First-principles data

ordered Ga0.5Al0.5N (P3m1) by optB88-vdW (remark: doubtful: it includes the strain energy of another functional's geometry) → relative energy taking the Cm atomic ordering with 50% unlike-species pairs as zero 4.596 meV/atom
GaAl2N3 (Cm), Cm ordering, 44% unlike pairs by GGA-PBEsol (remark: doubtful: it includes the strain energy of another functional's geometry) → relative energy taking the Cm atomic ordering with 50% unlike-species pairs as zero 0.472 meV/atom